DFT results

With r2SCAN+rVV10, we obtain for a surface Ge atom (bonded to H, Si and Ge, and to Al of the adsorbate; 0.2 Å above the adsorbate-free surface's top heavy atom) beside reacted AlMe3 (split into C2H6Al (on Ge) and CH3 (on Si)) on H-terminated Si0.5Ge0.5(100)-(2×1) (one H per dimer atom) (adsorbate coverage of 0.82 per nm²) (remark: one random arrangement of the alloy; other products may be lower) an interatomic distance between bonded Ge and H atoms of 1.55 Å, an interatomic distance between bonded Ge and Si atoms of 2.41 Å, a r(Ge-Ge) of 2.46 Å and a Ge–Al bond length to the adsorbate of 2.49 Å.